Crystal  System  Method  Normal stress (at 0% strain) [GPa]  Normal stress (at 3% strain) [GPa]  Normal stress (at 6% strain) [GPa]  Normal stress (at 9% strain) [GPa]  Normal stress (at 12% strain) [GPa]  Normal stress (at 15% strain) [GPa]
B segregated interstitially to the Σ9 (114)[11̄0] STGB in bcc Mo  one B atom per 0.21 nm² of boundary, pulled along its normal at 0 K with the lateral lattice held, 36-site bicrystal 4.5 Å across at its narrowest with boundaries 14 Å apart, strain counted from the clean bicrystal's length, tension positive  RPBE  -5.5  6.0  15.3  22.6  28.0  31.8